DFT results

In2HfCl6 in P-3m1
functional: HSE06
calculated E_g (direct): 4.188 eV

CMgN2 in R-3m, #166, (11-20) plane strained biaxially by -0.5%
functional: M06-SX
calculated E_g (direct): 6.104 eV

hafnium zirconium platinum sulfide (HfZrPtS6) in P3m1, #156
functional: HSE06+D3(BJ)
calculated E_g (direct): 1.992 eV

AlAs2In2P in P3m1, #156, under 6 GPa
functional: HSE12s
calculated E_g (direct): 1.677 eV